Compound, Space group, Case, Theory, Remark, Energy per atom referenced to the C2/m atomic arrangement [meV per atom]
ordered CdS0.4Se0.4Te0.2, "P1, no. 1", -, r²SCAN, -, -2.132
SnGe3P4, Pm, -, LDA, doubtful: it includes the strain energy of another functional's geometry, 4.036
silver bismuth gallium selenide Ag2BiGaSe4, "P1, no. 1", ordered Cm structure, MS-PBEl, doubtful: it includes the strain energy of another functional's geometry, 11.14
ordered Sc0.4In0.2Ga0.4N, "P-1, no. 2", "P-1-type order, 44% pairs of dissimilar atoms", r²SCAN, doubtful: it includes the strain energy of another functional's geometry, -1.438
vanadium molybdenum boride VMoB3, "Amm2, no. 38", "Amm2-type order, 56% pairs of dissimilar atoms", MACE-MPA-0 (machine-learned potential), -, -10.82